First-principles data

crystal	space group	case	theory	remark	result
Hf	P63/mmc	interstitial O, most stable site, O next to 6 Hf, O taken from H2O with release of H2	PBEsol on rescaled r²SCAN geometries	the same calculation in r2SCAN missed its lab check on heats of solution	solution energy (without zero-point energy) -3.05 eV; solution energy (with zero-point energy from r2SCAN) -3.28 eV
gaseous tris(acetylacetonato)cobalt (Co(acac)3)	-	Co atom (bonded to 6 O), isolated-molecule calculation	RPBE ΔSCF on r²SCAN+rVV10 geometries	its calibration, in a metal, may not carry over; functionals disagree widely; less sure for a transition metal in a compound	core-level Co 2p3/2 binding energy (from the vacuum level, calibrated to one measured line) 786.07 eV